LDA predicts that dichromium nitride (Cr2N) (P4_2/mnm) (remark: doubtful: it includes the strain energy of another functional's geometry) has an E − E(P-31m) of 78.53 meV atom⁻¹.